Computed values

Crystal; Symmetry; Case; Method; Remark; Result
zirconium aluminum carbide Zr5Al2C3; R-3m, rhombohedral; biaxially strained by -4.5% in the (0001) plane; DFT-PBEsol; -; volume per atom 15.2 Å^3/atom
intermetallic RhCuAl; Pmmm, orthorhombic; -; DFT-PBE; doubtful: it includes the strain energy of another functional's geometry; E_f 0.14 eV atom⁻¹